Q: What does r2SCAN give for vacancy-trapped argon in Ru (space group P63/mmc) (nearest neighbors of Ar: 12 Ru)?
A: The nearest Ar–Ru separation is 2.73 Å and the off-centre distance of argon from the closest ideal ruthenium site (vacated) is 0.00 Å.